rock-salt zirconium nitride (space group Fm-3m), compare: structure
functional: BEEF-vdW
formation energy in BEEF-vdW: -1.664 eV per atom
spread of the formation energy over BEEF-vdW's ensemble: 0.237 eV per atom
spread of the energy above the lower structure in its try's report: 10 meV per atom
share of the ensemble in which it lies below the lower structure in its try's report: 19 %
experiment: formation enthalpy = -365.3 kJ/mol (fcc metal lattice, 298 K)

Cu<sub>4</sub>ZrGdSi<sub>4</sub> (space group P4/mmm), compare: mixture
functional: BEEF-vdW
formation energy in BEEF-vdW: -0.480 eV per atom
spread of the formation energy over BEEF-vdW's ensemble: 0.131 eV per atom
spread of the energy above the mixture of its competing phases: 6 meV per atom
share of the ensemble in which it lies below the mixture of its competing phases: 0.00 %

Au<sub>5</sub>Pd<sub>7</sub> (space group C2/m), compare: mixture
functional: BEEF-vdW
formation energy in BEEF-vdW: -0.053 eV per atom
spread of the formation energy over BEEF-vdW's ensemble: 0.017 eV per atom
spread of the energy above the mixture of its competing phases: 1 meV per atom
share of the ensemble in which it lies below the mixture of its competing phases: 0.00 %

RhCr<sub>3</sub>N (space group Pm-3m), compare: mixture
functional: BEEF-vdW
formation energy in BEEF-vdW: -0.203 eV per atom
spread of the formation energy over BEEF-vdW's ensemble: 0.141 eV per atom
spread of the energy above the mixture of its competing phases: 45 meV per atom
share of the ensemble in which it lies below the mixture of its competing phases: 76 %

Al<sub>3</sub>Zr<sub>5</sub>C (space group P6<sub>3</sub>/mcm), compare: mixture
functional: BEEF-vdW
formation energy in BEEF-vdW: -0.512 eV per atom
spread of the formation energy over BEEF-vdW's ensemble: 0.056 eV per atom
spread of the energy above the mixture of its competing phases: 17 meV per atom
share of the ensemble in which it lies below the mixture of its competing phases: 0.00 %

BiLi<sub>3</sub>Te<sub>3</sub> (space group R-3), compare: mixture
functional: BEEF-vdW
formation energy in BEEF-vdW: -0.695 eV per atom
spread of the formation energy over BEEF-vdW's ensemble: 0.069 eV per atom
spread of the energy above the mixture of its competing phases: 5 meV per atom
share of the ensemble in which it lies below the mixture of its competing phases: 0.00 %

PdNiP (space group P-62m), compare: mixture
functional: BEEF-vdW
formation energy in BEEF-vdW: -0.418 eV per atom
spread of the formation energy over BEEF-vdW's ensemble: 0.135 eV per atom
spread of the energy above the mixture of its competing phases: 53 meV per atom
share of the ensemble in which it lies below the mixture of its competing phases: 29 %

Bi<sub>2</sub>GeO<sub>5</sub> (space group Cmc2<sub>1</sub>), compare: mixture
functional: BEEF-vdW
formation energy in BEEF-vdW: -1.425 eV per atom
spread of the formation energy over BEEF-vdW's ensemble: 0.173 eV per atom
spread of the energy above the mixture of its competing phases: 16 meV per atom
share of the ensemble in which it lies below the mixture of its competing phases: 26 %

V3W3Si2 (space group R32), compare: mixture
functional: BEEF-vdW
formation energy in BEEF-vdW: -0.356 eV per atom
spread of the formation energy over BEEF-vdW's ensemble: 0.119 eV per atom
spread of the energy above the mixture of its competing phases: 22 meV per atom
share of the ensemble in which it lies below the mixture of its competing phases: 34 %

Zr3Al3C (space group Fd-3m), compare: mixture
functional: BEEF-vdW
formation energy in BEEF-vdW: -0.570 eV per atom
spread of the formation energy over BEEF-vdW's ensemble: 0.060 eV per atom
spread of the energy above the mixture of its competing phases: 15 meV per atom
share of the ensemble in which it lies below the mixture of its competing phases: 0.00 %

CaLi<sub>2</sub>O<sub>2</sub> (space group P-3m1), compare: mixture
functional: BEEF-vdW
formation energy in BEEF-vdW: -2.335 eV per atom
spread of the formation energy over BEEF-vdW's ensemble: 0.309 eV per atom
spread of the energy above the mixture of its competing phases: 11 meV per atom
share of the ensemble in which it lies below the mixture of its competing phases: 1 %

Zr4CoBi2 (space group I4/mcm), compare: mixture
functional: BEEF-vdW
formation energy in BEEF-vdW: -0.358 eV per atom
spread of the formation energy over BEEF-vdW's ensemble: 0.111 eV per atom
spread of the energy above the mixture of its competing phases: 48 meV per atom
share of the ensemble in which it lies below the mixture of its competing phases: 68 %

monoclinic Al<sub>13</sub>Co<sub>4</sub> (space group C2/m), compare: elements
functional: BEEF-vdW
formation energy in BEEF-vdW: -0.364 eV per atom
spread of the formation energy over BEEF-vdW's ensemble: 0.059 eV per atom